* MoP in P-6m2, freestanding 1.11-nm-thick (0001)-oriented thin film, 7 atomic layers, both faces Mo-terminated, with 5.5 N atoms/nm² adsorbed in an ordered layer on the top face: r²SCAN vertical distance of nitrogen above the slab's uppermost atom 0.93 angstrom, shortest N–Mo adsorbate–substrate distance 1.93 angstrom
* single Ag atom on freestanding 1T-HfS2 monolayer with one S vacancy in the top S layer, where it lands from below: r2SCAN+rVV10 electrons lost by Ag according to Bader charge analysis 0.55 e, μ_Ag (Hirshfeld) 0.00 Bohr magnetons, total spin moment of the cell 1 Bohr magnetons, r_min(Ag–S) 2.56 angstrom
* amorphous In-Ga-Zn oxide (In:Ga:Zn = 4:1:1), O atom (bonded to 2 In and 2 Zn at 2.05 to 2.15 Å), defect-free, quenched sample 2: r2SCAN with semicore states (remark: such values missed their lab check; a learned potential made the glass) C_Q (e²qQ/h) of ¹⁷O -1.29 MHz
* wurtzite CdS in P63mc, interstitial H: HSE (remark: a charge may not be stable; a further charge may be stable) upper limit of the stable charge-state range 1 e, lowest thermodynamically stable charge state -1 e
* SiCl3CH3 adsorbed on Cu(111): rev-vdW-DF2 (remark: this method missed its lab check on binding energies) harmonic-oscillator adsorption free energy at 10 Pa, 200 °C 0.79 eV, harmonic-oscillator adsorption free energy at 10 Pa, 300 °C 1.03 eV, harmonic-oscillator adsorption free energy at 10 Pa, 400 °C 1.26 eV
* the reactant complex of the gas-phase ligand exchange Al(C2H5)3 + SiH2Cl2 → Al(C2H5)2Cl + SiH2ClCH2CH3, singlet: ωB97X-D3(BJ) entropy minus the summed entropies of the isolated reactants, all at 1 bar and 298 K -163.9 J/(mol K), sum of Hirshfeld atomic charges Σq over the fragment from reactant 1 -0.19 e
* Si2H6* → SiH3SiH2* + H* on Rh(111) precovered with 4.0 Cl/nm², 1.01 nm² cell: harmonic transition-state theory on rev-vdW-DF2 (remark: this method missed its lab check on clean surfaces' barriers; a bond is so stretched that an adsorbate may be little more than its pieces; an adsorbed state may be short-lived; the saddle is mainly another motion than the bond's breaking) log10 k_b (s⁻¹ per site, unit coverages) at 300 °C -14.9
* Si(001)-(2×1) with all other surface sites capped by H, reaction NH3(g) → NH2* + H* (dissociative adsorption) at the two atoms of one dimer (bare Ge and bare Ge), 2.36 nm² cell: ωB97M-V//r2SCAN+rVV10 (remark: not checked against measurements) binding energy before reaction (negative if bound) -1.23 eV, overall reaction energy, from the separated reactants to the product -1.34 eV
* fluorinated silica glass (SiOF) at 7 at.% F (simulated as Si36F8O68), reaction Si-F + NH3 → Si-NH2 + HF of one molecule with one Si-F bond, at one 1.58 Å bond picked as typical, with the attacked Si bonded to F at 1.58, O at 1.60, O at 1.62 and O at 1.62 Å, and the leaving F to 1 Si: r2SCAN+rVV10 (remark: barely checked against measurements; the glass is a bond-switching model; probably about 0.2 eV too low, to judge by coupled cluster on molecules) energy of the activated complex relative to the free gas and the bare glass 0.86 eV, activation energy E_a from the lowest-energy pre-reaction state at the bond 1.31 eV
* antipolar orthorhombic Pbca HfO2 with a barium cation fraction of 3.12% and a compensating oxygen-vacancy concentration of 1.56% of O sites, clamped to the polar phase's (001) plane at 0% biaxial strain, in its own lowest orientation, one quasi-random Hf31BaO63 cell: r2SCAN+rVV10 effective coordination number of Ba 7.3, d_mean(Ba), bond length 2.618 angstrom, effective coordination number of Hf 6.7, d_mean(Hf), bond length 2.132 angstrom, effective coordination number of O 3.3, d_mean(O), bond length 2.131 angstrom
* MoSSe/MoSe2 heterobilayer with AbA BaB stacking (MoSSe on top, S-Mo-Se from bottom to top), sites lettered from the bottom, anions in capitals, strained to a common lattice: r2SCAN+rVV10 (remark: not checked against measurements) valence band maximum at the Γ point with respect to the top-surface vacuum level -4.834 eV, VBM weight on layer 1 from the bottom 58 %, VBM weight on layer 2 from the bottom 42 %, E_CBM at K w.r.t. the vacuum above the top surface -3.991 eV, proportion of the conduction-band-edge state localised in layer 1 from the bottom 0.00 %, proportion of the conduction-band-edge state localised in layer 2 from the bottom 100 %
* beta-SiC, B atom occupying a C lattice site adjacent to a P atom occupying a Si lattice site, in its lowest form at each charge: r²SCAN (remark: one charge would lose its carrier to a band; not checked against measurements) E(+1/0) - E_VBM -0.04 eV, linear pressure coefficient of ε(+1/0) − E_VBM 1 meV/GPa, pressure coefficient of the energy separation from the (+1/0) level up to the CBM -3 meV/GPa
* zircon-type HfSiO4, Mn atom occupying a Hf lattice site, in its lowest form at each charge: HSE (remark: the supercell may bias an open shell's anisotropy; not checked against measurements) slope of defect formation energy vs. (001) biaxial tensile strain, charge state -1, Fermi level at VBM 174 meV/%, rate of change of the formation energy with uniaxial-stress tensile strain along [100], q = -1, Fermi energy at the valence band edge, lowest value over orientations 61 meV/%, max ∂E_form/∂ε for [100] uniaxial stress, tension positive, maximum taken over orientations, charge state q = -1, ε_F = VBM 105 meV/%
* the gas-phase dissociative electron attachment e⁻ + iPrCpH → iPrCp⁻ + H, parent molecule: 1-isopropylcyclopentadiene: PBE0-D3(BJ)//ωB97X-D3(BJ) (remark: not checked against measurements) thermodynamic threshold (T = 0 K) 1.62 eV
* gas-phase dissociative ionization e⁻ + PH2(OiPr) → PH(OiPr)⁺ + H + 2 e⁻: PBE0-D3(BJ)//ωB97X-D3(BJ) (remark: not checked against measurements) thermodynamic threshold (T = 0 K) 10.80 eV
* reduced-density amorphous InGaZnO4 (ρ = 5.53 g cm⁻³), Zn atom (with a share of the trapped electrons; neighbours O at 1.88 Å; H at 1.64 Å; nearest metal In at 2.58 Å; 1.64 Å from the defect) at an O vacancy holding one H (charge -1; as H on metal; the missing O was bonded to 1 Ga and 2 Zn; nearest metals Zn at 1.8 Å, Zn at 2.5 Å, Ga at 2.7 Å, Zn at 3.4 Å and Ga at 3.8 Å): r2SCAN ΔSCF (remark: not checked against measurements; a learned potential made the glass; metals trap two of the electrons, and in HSE06 such forms are almost never as stable as charge +1; without the cell's charged background, about 0.2 eV higher per unit of positive charge) ΔE_B(Zn 2p) with respect to the pristine-film Zn average 0.58 eV
* alpha-quartz SiO2 in P3221, As atom occupying a Si lattice site adjacent to a F atom occupying an O lattice site, in its lowest form at each charge: r²SCAN (remark: not checked against measurements) E(0/-2) - E_VBM 6.03 eV, linear pressure coefficient of ε(0/-2) − E_VBM -49 meV/GPa, pressure coefficient of the energy separation from the (0/-2) level up to the CBM 142 meV/GPa
* ZnO(10-10) (wurtzite, clean surface), Cl atom (bonded to 2 Zn of the surface) of the adsorbed product of the step HfCl4 → HfCl3* + Cl*, coverage 0.75 per nm²: PBEsol ΔSCF on r2SCAN+rVV10 geometries (remark: its lab check passed, but had no case like this; the product may have lower forms) Cl 2p3/2 XPS peak position on a binding-energy scale zeroed at the adsorbate-free surface's vacuum level and calibrated with one measured line 203.59 eV
* transition state of the gas-phase addition Ta((CH3)3CN)(N(CH3)2)3 + N2H4 → Ta((CH3)3CNH)(N(CH3)2)3(NH2NH), singlet path: ωB97X-D3(BJ) magnitude of the imaginary wavenumber 1595 1/cm, r(Ta–H) for the extra bond linking the two reactants 2.14 angstrom, Ta-H Mayer bond order (extra bond between the reactants) 0.14, sum of Hirshfeld atomic charges Σq over the fragment from reactant 1 0.10 e
* amorphous oxide with a metal composition of In:Ga:Zn = 1:3:2, Ga atom (bonded to 4 O; 3.50 Å from the defect) at an O vacancy holding one H (charge +1; as H on metal; the missing O was bonded to 3 Ga; nearest metals Ga at 1.7 Å, Ga at 2.0 Å, Ga at 2.2 Å, Ga at 3.5 Å and Ga at 3.5 Å): LAK on r2SCAN geometries (remark: such values missed their lab check; a learned potential made the glass; the sign means little, as η is near 1) gallium-71 quadrupolar coupling C_Q 18.9 MHz
* free-standing Hf0.5Zr0.5O2 slab (parent phase: monoclinic P21/c, orientation: (110), cation layers: 8), Hf and Zr in alternate planes, with 3 × (O replaced by 2 F) on each face per 38 Å² cell: r2SCAN+rVV10 (remark: not checked against measurements) mean cation–anion bond length in cation layer 7 (numbered from the higher-vacuum-level side) 2.139 angstrom, mean cation–anion bond length in cation layer 8 (numbered from the higher-vacuum-level side) 2.056 angstrom
* gas-phase reaction MoCl5 + Si(NH2)(OSiH3)3 → Mo(NHSi(OSiH3)3)Cl4 + HCl, second reactant: a molecular model of an amino group on oxide; surface modeled: silicon oxynitride: PBE0-D3(BJ)//ωB97X-D3(BJ) (remark: not checked against measurements) enthalpy change of the reaction at 298 K -31.7 kJ/mol
* diamond (C), substitutional Ti impurity, neutral: r2SCAN + T-matrix (remark: not checked against measurements) resonance frequency for phonon scattering 7.0 THz
* Mo(110), with half a layer of O in threefold hollows (2×1), C atom (bonded to 2 O and C) of intact adsorbed acetic acid, coverage 0.89 per nm²: PBEsol ΔSCF on r2SCAN+rVV10 geometries binding energy of the C 1s photoemission line (zero at the Fermi level, calibrated using one measured line) 287.59 eV